Simulation summary

HfTaPt10 [C2/m] by CHGNet 0.3.0 (machine-learned potential) (remark: without LO-TO splitting) -> highest Γ-point phonon frequency 142 1/cm
LiZn2ScSe4 [I-42m], 0.5 GPa by hybrid DFT (HSE06) (remark: without LO-TO splitting) -> highest Γ-point phonon frequency 351 1/cm
Ta3Nb2CN4 [P-6m2] by PET-OMat-S (machine-learned potential) (remark: without LO-TO splitting) -> highest Γ-point phonon frequency 674 1/cm
KNa2P [Pmmn], +1.5% (001) biaxial strain by WC (remark: without LO-TO splitting) -> highest Γ-point phonon frequency 224 1/cm
K2ThSnS4 [P2/m] by DFT-PBEsol (remark: without LO-TO splitting) -> highest Γ-point phonon frequency 286 1/cm
ZrS3 (zirconium trisulfide) [P21/m] by GFN1-xTB (tight binding) (remark: doubtful: it relaxed to a cell whose proportions differ from the given one's by over 8%; without LO-TO splitting) -> highest Γ-point phonon frequency 478 1/cm [measured: highest zone-centre phonon = 529 cm⁻¹ (298 K, Ag mode, Raman)]
Ta6Te3S [Amm2], under uniaxial strain of -3% in the [010] direction by rVV10 (remark: without LO-TO splitting) -> highest Γ-point phonon frequency 282 1/cm
WC-type ruthenium monoboride, (11-20) plane strained biaxially by +3.6%, remaining dimensions unchanged by PET-OMAD-S (machine-learned potential) (remark: without LO-TO splitting) -> highest Γ-point phonon frequency 503 1/cm